Simulation summary

formula	space group	case	method	remark	electrical resistivity in the T → 0 limit [μΩ-cm]	residual resistivity per unit defect concentration [μΩ cm per % of sites]
cubic ruthenium aluminide	Pm-3m	aluminum atoms randomly occupying ruthenium lattice sites, 6% of Ru sites, equivalent to 2.8 per 100 total lattice sites, no thermal vibrations, isotropic average	r2SCAN + Kubo-Greenwood on PBEsol geometries	not checked against measurements	24.7	8.7
cubic tantalum nitride	Fm-3m	aluminum atoms randomly occupying tantalum lattice sites, 6% of Ta sites, equivalent to 2.9 per 100 total lattice sites, no thermal vibrations, isotropic average	PBEsol + Kubo-Greenwood	not checked against measurements; unreliable and perhaps mostly an artifact, as the method gives even the perfect crystal a sizable resistivity; the perfect host distorts too; part may come from the host's own distortion	41.4	14